{"formula": "Sc2HfRu3", "sg": "P4/mmm", "xc": "r²SCAN", "nearest-neighbour Hf–Ru distance [angstrom]": 2.76, "nearest-neighbour Sc–Ru distance [angstrom]": 2.76}
{"formula": "Ba5Ta2O9(O2)", "sg": "C2/c", "xc": "r²SCAN", "n-type DOS effective mass [m0]": 2.6, "Nc at room temperature [cm⁻³]": 1e+20, "E_CB2 − E_CB1 [eV]": 0.03, "hole effective mass [m0]": 4.4, "hole density-of-states effective mass [m0]": 5.3, "VB effective density of states at room temperature [cm⁻³]": 3e+20}